Computed values

Within r2SCAN50+SOC, PtHf2S6 (space group P-3m1, trigonal) (+2% uniaxial strain along [11-20]) is found to have a calculated minimum vertical band gap of 4.516 eV.

Within DFT-PBEsol, ZnAs (space group Pbca, orthorhombic) (at 8 GPa) (remark: doubtful) is found to have a calculated minimum vertical band gap of 0.926 eV.